According to LAK ΔSCF on r²SCAN geometries, a Zn atom (neighbours O at 1.97, 1.97, 1.97 and 1.99 Å; nearest metal Ga at 2.95 Å; 2.4 Å from the defect) at interstitial H (charge +1; as a hydroxyl; nearest metals Ga at 2.3 Å, Zn at 2.4 Å, Zn at 2.6 Å, In at 2.8 Å and In at 2.8 Å) in amorphous InGaZnO4 (remark: not checked against measurements; a learned potential made the glass; includes a lasting rearrangement of the glass; without the cell's charged background, about 0.2 eV higher per unit of positive charge) has a core-level Zn 2p binding-energy shift (relative to its element's mean in the defect-free film) of -0.35 eV.